According to PBE0, MgS in F-43m has an electronic band gap at the PBE0 level of 5.26 eV.